DFT results

Q: What does r2SCAN+rVV10 give for CaCu4As2 (R-3m)?
A: The net magnetic moment is 0.00 μB/atom.

Task: estimate the r2SCAN result for Y4B5F4 (Amm2).
Answer: net magnetic moment 0.00 μB/atom

Task: estimate the r2SCAN+rVV10 result for BaCd2 (Imma).
Answer: net magnetic moment 0.00 μB/atom

Task: estimate the r2SCAN result for LuIrGe2 (Cmcm).
Answer: net magnetic moment 0.00 μB/atom